{"compound": "CuO", "system": "isolated sheet, in the unit cell of SnO", "method": "PBEsol", "remark": "doubtful", "height between the outermost atoms [Å]": 0.626}